Simulation summary

ZnO, osmium substitutional on zinc, minimum-energy configuration at every charge state; hybrid DFT (HSE06) (remark: the spin is unsure; a charge isn't stable at this strain; not checked against measurements); change in formation energy at a hydrostatic volume change of +1.5% (charge +1, Fermi level at the valence band top): -124 meV